Calculated properties

crystal	symmetry	system	theory	result
CrB-type scandium monosilicide	-	-	GAM	frequency of the lowest Γ-point optical mode (negative values denote imaginary frequencies) 224.1 cm-1
tetragonal Na₂TeCl₄I₂	I4/m	-	SevenNet-0+D3(BJ) (machine-learned potential)	frequency of the lowest Γ-point optical mode (negative values denote imaginary frequencies) -46.97 cm-1
cubic SrLaInSn	F4̄3m	-	BEEF-vdW	frequency of the lowest Γ-point optical mode (negative values denote imaginary frequencies) 80.76 cm-1
trigonal La₃LuO₆	P3m1	+2.4% uniaxial strain along [0001]	DFT-PBEsol	frequency of the lowest Γ-point optical mode (negative values denote imaginary frequencies) 54.35 cm-1; average electronic part of the relative permittivity 4.817; long-wavelength index of refraction (isotropic average) 2.195; extraordinary minus ordinary refractive index -0.038